[r2SCAN] orthorhombic CsNbB₂O₆(110) [Pmn2₁], top layer a half layer of O, then B, a half layer of O and O: outward shift δz of outer O atoms with respect to mid-slab = 0.66 angstrom
[r2SCAN] θ-copper dialuminide(101) [I4/mcm], top layer Al, then Cu: outward shift δz of outer Al atoms with respect to mid-slab = -0.10 angstrom